Computed values

LDA run on ordered InP0.5As0.5 (11-20) surface (space group P3m1), 8.4 Å thick finished: conduction band minimum below the vacuum level = 4.10 eV
PBEsol run on AuLiTe4 (space group P2/c), (010) surface, 13.1 Å film finished: γ_surf = 0.28 J/m^2